Simulation summary

Formula  Symmetry  Theory  Result
RuSc3Y3Te2  P-62m  r2SCAN meta-GGA  rms electron velocity at the Fermi level 1.94 10⁵ m/s; maximum-to-minimum plasma frequency ratio 1.29
ReLuB2  Pnma  r2SCAN meta-GGA  rms electron velocity at the Fermi level 2.68 10⁵ m/s
NaMnCdGe2  P21/m  r2SCAN meta-GGA  rms electron velocity at the Fermi level 4.85 10⁵ m/s
PdTiSi  Pnma  r2SCAN meta-GGA  rms electron velocity at the Fermi level 2.26 10⁵ m/s
TaHg2S2  R-3m  r2SCAN meta-GGA  rms electron velocity at the Fermi level 3.45 10⁵ m/s; average in-plane plasma frequency (r2SCAN) 3.47 eV
PdMnAs  P-62m  r2SCAN meta-GGA  rms electron velocity at the Fermi level 5.01 10⁵ m/s; ωp↑² − ωp↓² (↑ majority spin, ↓ minority spin) 8.7 eV²
In3ThY2Lu2  Cmcm  r2SCAN meta-GGA  rms electron velocity at the Fermi level 2.08 10⁵ m/s
Ru2VGa  Fm-3m  r2SCAN meta-GGA  rms electron velocity at the Fermi level 4.16 10⁵ m/s